Calculated properties

Calculations on Pt2Cu2InSn (I4mm) with GGA-PBEsol yield a calculated band gap of 0.0 eV.
With MACE-MPA-0 (machine-learned potential), we obtain for Pb2ScTaO6 (P4/mmm) a formation energy of -2.5 eV/atom.
Calculations on Zn2Ga2Sn (P-3m1) with DFT-LDA yield a calculated band gap of 0.0 eV.
With HSE, we obtain for RhCuTe4 (P2/m) (pressurized to 2 GPa) a volume of 24 Å³/atom.